Task: estimate the r2SCAN meta-GGA result for a Ga atom (bonded to 4 O at 1.78 to 1.90 Å) in amorphous InGaZnO4 (a-InGaZnO4) (no defects, quench #8) (remark: such values missed their lab check; a learned potential made the glass).
Answer: nuclear quadrupole coupling constant C_Q of ⁷¹Ga 23.0 MHz and η (EFG) 0.24

Task: estimate the LAK on r²SCAN geometries result for a Ga atom (bonded to 5 O at 1.87 to 2.06 Å) in amorphous Ga2O3 (defect-free, quenched sample 2) (remark: such values missed their lab check; a learned potential made the glass).
Answer: nuclear quadrupole coupling constant C_Q of ⁷¹Ga 10.0 MHz

Q: What does r2SCAN meta-GGA give for a Ga atom (with a share of the trapped electrons; neighbours O at 1.86, 1.89 and 1.91 Å; nearest metal Ga at 2.50 Å; 1.34 Å from the defect) at an O vacancy (charge 0; the missing O was bonded to 2 Ga and 1 Zn; nearest metals Ga at 1.3 Å, Ga at 1.7 Å, Zn at 2.3 Å, Ga at 3.1 Å and Zn at 3.1 Å) in amorphous In-Ga-Zn oxide (In:Ga:Zn = 1:3:6) (remark: such values missed their lab check; a learned potential made the glass)?
A: The nuclear quadrupole coupling constant C_Q of ⁷¹Ga is 18.6 MHz and the η (EFG) is 0.52.